Simulation summary

With PBEsol, we obtain for a (11-20)-oriented surface of Ru2Ni (P-3m1) (3.9 Å film) a mean distance to the closest neighbouring atom of 2.419 Å, an extent of the slab's atomic coordinates along the surface normal of 2.404 Å and a minimum nearest-neighbour distance of 2.295 Å. With PBEsol, we obtain for the (010) surface of Ca3Au (Pnma) (9.7 Å film) a mean distance to the closest neighbouring atom of 2.985 Å, an extent of the slab's atomic coordinates along the surface normal of 8.216 Å and a minimum nearest-neighbour distance of 2.977 Å. Calculations on an isolated sheet of SrPbPI (R3m) (1 layer) with rev-vdW-DF2 yield a mean distance to the closest neighbouring atom of 2.993 Å, a separation of the outermost nuclei along the surface normal of 5.295 Å and a unit-cell edge length a of 4.279 Å. With PBEsol, we obtain for the (11-20) surface of Ga2PAs (P3m1) (3.9 Å film) a mean distance to the closest neighbouring atom of 2.315 Å, an extent of the slab's atomic coordinates along the surface normal of 2.550 Å and a minimum nearest-neighbour distance of 2.284 Å. With PBEsol, we obtain for a (0001)-oriented surface of C40 tantalum digermanide (11.2 Å film) a mean distance to the closest neighbouring atom of 2.605 Å, an extent of the slab's atomic coordinates along the surface normal of 9.382 Å and a minimum nearest-neighbour distance of 2.552 Å. Calculations on a (11-20)-oriented surface of ordered Zr0.5Ti0.5N (P-6m2) (6.1 Å film) with PBEsol yield a mean distance to the closest neighbouring atom of 2.034 Å, an extent of the slab's atomic coordinates along the surface normal of 4.688 Å and a minimum nearest-neighbour distance of 1.961 Å. Calculations on an isolated sheet of ordered GeS0.25Te0.5Se0.25 with PBEsol yield a mean distance to the closest neighbouring atom of 2.555 Å, a separation of the outermost nuclei along the surface normal of 3.171 Å, a unit-cell edge length a of 8.053 Å, a b-axis lattice constant of 8.235 Å, an average distance from Se to its 3 nearest neighbors of 2.598 Å and an average distance from Te to its 3 nearest neighbors of 2.797 Å. Calculations on a sheet of BiSbSeTe2 (P2/m) (2 layers) with r2SCAN+D3(BJ) yield a mean distance to the closest neighbouring atom of 2.998 Å, a separation of the outermost nuclei along the surface normal of 17.42 Å and an average spacing between adjacent layers of 10.25 Å. With PBE, we obtain for a (001)-oriented surface of BaSn (Cmcm) (4.7 Å film) a mean distance to the closest neighbouring atom of 3.238 Å, an extent of the slab's atomic coordinates along the surface normal of 2.609 Å and a minimum nearest-neighbour distance of 2.840 Å. With PBEsol, we obtain for a (001)-oriented surface of bcc tantalum metal (14.8 Å film) a mean distance to the closest neighbouring atom of 2.788 Å, an extent of the slab's atomic coordinates along the surface normal of 12.79 Å and a minimum nearest-neighbour distance of 2.731 Å. With PBEsol, we obtain for a (11-20)-oriented surface of SrCu2Ga (R-3m) (6.3 Å film) a mean distance to the closest neighbouring atom of 2.587 Å, an extent of the slab's atomic coordinates along the surface normal of 4.460 Å and a minimum nearest-neighbour distance of 2.416 Å. Calculations on a (100)-oriented surface of RuCuAl4 (I422) (8.9 Å film) with r2SCAN yield a mean distance to the closest neighbouring atom of 2.506 Å, an extent of the slab's atomic coordinates along the surface normal of 7.235 Å and a minimum nearest-neighbour distance of 2.473 Å. Calculations on an isolated sheet of AuTlI4 (P21/c) (1 layer) with rev-vdW-DF2 yield a mean distance to the closest neighbouring atom of 2.817 Å, a separation of the outermost nuclei along the surface normal of 3.786 Å, a unit-cell edge length a of 4.438 Å and a b-axis lattice constant of 7.814 Å. Calculations on a (11-20)-oriented surface of Ti2AlC MAX phase (4.6 Å film) with PBEsol yield a mean distance to the closest neighbouring atom of 2.202 Å, an extent of the slab's atomic coordinates along the surface normal of 2.907 Å and a minimum nearest-neighbour distance of 2.003 Å. Calculations on a thin film exposing the (100) face of ordered W0.5Mo0.5Si2 (about 8 Å thick ({001} on the underlying tetragonal axes), with Ge for the outermost Si) with PBEsol yield a mean distance to the closest neighbouring atom of 2.603 Å, a separation of the outermost nuclei along the surface normal of 6.695 Å and a shortest interatomic distance between a substituted site and the remainder of the film of 2.671 Å. With PBEsol, we obtain for a (11-20)-oriented surface of WC-type molybdenum mononitride (8.5 Å film) a mean distance to the closest neighbouring atom of 2.107 Å, an extent of the slab's atomic coordinates along the surface normal of 6.997 Å and a minimum nearest-neighbour distance of 2.066 Å. Calculations on a (101)-oriented surface of anti-ThCr2Si2-type Ce2BiO2 (7.7 Å film) with PBE yield a mean distance to the closest neighbouring atom of 2.459 Å, an extent of the slab's atomic coordinates along the surface normal of 5.989 Å and a minimum nearest-neighbour distance of 2.197 Å. With PBE+D3(BJ), we obtain for an isolated sheet of ordered InTe0.5Se0.5 (R3m) (1 layer) a mean distance to the closest neighbouring atom of 2.755 Å, a separation of the outermost nuclei along the surface normal of 5.491 Å and a unit-cell edge length a of 4.174 Å. With PBEsol, we obtain for a thin film exposing the (11-20) face of MgLu (about 10 Å thick, with Sc for the outermost Lu) a mean distance to the closest neighbouring atom of 3.143 Å, a separation of the outermost nuclei along the surface normal of 8.049 Å and a shortest interatomic distance between a substituted site and the remainder of the film of 3.094 Å. With PBEsol, we obtain for the (110) surface of Heusler TiAlRu2 (Fm-3m) (4.3 Å film) a mean distance to the closest neighbouring atom of 2.469 Å, an extent of the slab's atomic coordinates along the surface normal of 2.252 Å and a minimum nearest-neighbour distance of 2.435 Å. With PBEsol, we obtain for a (001) film of NiGe (about 9 Å thick, with Si for the outermost Ge) a mean distance to the closest neighbouring atom of 2.287 Å, a separation of the outermost nuclei along the surface normal of 6.725 Å and a shortest interatomic distance between a substituted site and the remainder of the film of 2.211 Å. With PBEsol, we obtain for the (010) surface of TiPdSi2 (Pmn21) (5.7 Å film) a mean distance to the closest neighbouring atom of 2.474 Å, an extent of the slab's atomic coordinates along the surface normal of 4.122 Å and a minimum nearest-neighbour distance of 2.400 Å. With r2SCAN, we obtain for a (010)-oriented surface of SnGeSb2Te5 (Cm) (9.3 Å film) a mean distance to the closest neighbouring atom of 2.850 Å, an extent of the slab's atomic coordinates along the surface normal of 6.732 Å and a minimum nearest-neighbour distance of 2.664 Å. Calculations on an isolated sheet of germanium(IV) sulfide (P42/nmc) (2 layers) with PBE+D3(BJ) yield a mean distance to the closest neighbouring atom of 2.247 Å, a separation of the outermost nuclei along the surface normal of 8.319 Å and an average spacing between adjacent layers of 5.468 Å. Calculations on a sheet of NbSSe (P3m1) (4 layers) with PBE+D3(BJ) yield a mean distance to the closest neighbouring atom of 2.512 Å, a separation of the outermost nuclei along the surface normal of 21.02 Å and an average spacing between adjacent layers of 5.923 Å. Calculations on a (10-10)-oriented surface of indium bismuthide (P63/mmc) (3.6 Å film) with PBEsol yield a mean distance to the closest neighbouring atom of 3.024 Å, an extent of the slab's atomic coordinates along the surface normal of 1.931 Å and a minimum nearest-neighbour distance of 3.024 Å. Calculations on a (100)-oriented surface of orthorhombic perovskite lanthanum gallate (11.0 Å film) with PBEsol yield a mean distance to the closest neighbouring atom of 2.034 Å, an extent of the slab's atomic coordinates along the surface normal of 10.21 Å and a minimum nearest-neighbour distance of 1.887 Å. With r2SCAN, we obtain for the (010) surface of Ca2Ge (Pnma) (7.2 Å film) a mean distance to the closest neighbouring atom of 2.897 Å, an extent of the slab's atomic coordinates along the surface normal of 5.833 Å and a minimum nearest-neighbour distance of 2.856 Å. With PBEsol, we obtain for a sheet of Ge3H (with F for the outermost H) a mean distance to the closest neighbouring atom of 2.097 Å, a separation of the outermost nuclei along the surface normal of 10.71 Å and a shortest interatomic distance between a substituted site and the remainder of the film of 1.749 Å. Calculations on a (110)-oriented surface of bcc indium (5.4 Å film) with PBE yield a mean distance to the closest neighbouring atom of 3.286 Å, an extent of the slab's atomic coordinates along the surface normal of 2.768 Å and a minimum nearest-neighbour distance of 3.286 Å. With PBE, we obtain for a (110)-oriented surface of Na2HgO2 (I4/mmm) (7.4 Å film) a mean distance to the closest neighbouring atom of 2.144 Å, an extent of the slab's atomic coordinates along the surface normal of 5.101 Å and a minimum nearest-neighbour distance of 2.008 Å. Calculations on the (001) surface of MoCo2B4 (Immm) (12.3 Å film) with r2SCAN yield a mean distance to the closest neighbouring atom of 1.924 Å, an extent of the slab's atomic coordinates along the surface normal of 10.59 Å and a minimum nearest-neighbour distance of 1.782 Å.